PuIn₂ in No. 65, (100) in-plane biaxial strain of +2.25%; PET-OMat-S (machine-learned potential) (remark: not the ground state); average volume per atom 26.2 A^3/atom
ordered Ge₁.₅Si₀.₅C₃ in No. 160; GFN1-xTB (tight binding); average volume per atom 11.4 A^3/atom
Sc₂MnAg in No. 123; DFT (r2SCAN); mean density of states in a window of roughly ±0.2 eV centred on EF 0.879 states/eV per atom; mean magnitude of the group velocity on the Fermi surface 3.305 10⁵ m/s; spin polarisation in the vicinity of the Fermi level -27.41 %; largest on-site spin moment 2.856 μB
Sc2CuAgO4 in C2/m, at 1.5 GPa; hybrid DFT (HSE06); calculated band gap 3.66 eV